{"compound": "BaSb2Se4", "space_group": "P21/c", "system": "La on Ba's site, site 4e at 0.34 0.7 0.9", "method": "r2SCAN+rVV10 with HSE06 band edges", "remark": "further charges may be stable", "unpaired electron number in the q = +1 state": 0.00, "unpaired electron number in the q = 0 state": 1}
{"compound": "orthorhombic NbAgRb2S4", "space_group": "Fddd", "system": "F substitutional on S", "method": "r2SCAN+rVV10 with HSE06 band edges", "unpaired electron number in the q = +1 state": 0.00, "unpaired electron number in the q = 0 state": 1, "unpaired electron number in the q = -1 state": 0.00}
{"compound": "CdZn2S3", "space_group": "Cc", "system": "In on Cd's site", "method": "r2SCAN with HSE06 band edges", "remark": "further charges may be stable", "unpaired electron number in the q = +1 state": 0.00, "unpaired electron number in the q = 0 state": 1}
{"compound": "monoclinic AgSnO5P", "space_group": "C2/c", "system": "native Ag interstitial", "method": "r2SCAN with HSE06 band edges", "remark": "further charges may be stable", "unpaired electron number in the q = +1 state": 0.00, "unpaired electron number in the q = 0 state": 1}
{"compound": "hexagonal HfAg2F6", "space_group": "P-62m", "system": "S substitutional on F, 3g site at (0.66, 0, 0.5)", "method": "r2SCAN with HSE06 band edges", "remark": "further charges may be stable", "unpaired electron number in the q = +1 state": 2, "unpaired electron number in the q = 0 state": 1, "unpaired electron number in the q = -1 state": 0.00}
{"compound": "monoclinic TaHoO4", "space_group": "C2/c", "system": "native O interstitial", "method": "r2SCAN with HSE06 band edges", "unpaired electron number in the q = +2 state": 0.00, "unpaired electron number in the q = +1 state": 1, "unpaired electron number in the q = 0 state": 0.00, "unpaired electron number in the q = -2 state": 0.00}
{"compound": "triclinic MgMoO4·H2O", "space_group": "P-1", "system": "Mo-on-Mg antisite defect", "method": "r2SCAN with HSE06 band edges", "unpaired electron number in the q = +3 state": 1, "unpaired electron number in the q = +2 state": 2, "unpaired electron number in the q = +1 state": 3}
{"compound": "rhombohedral Sb2Te2S", "space_group": "R-3m", "system": "Ni substitutional on Sb", "method": "r2SCAN+rVV10 with HSE06 band edges", "remark": "further charges may be stable", "unpaired electron number in the q = -1 state": 2}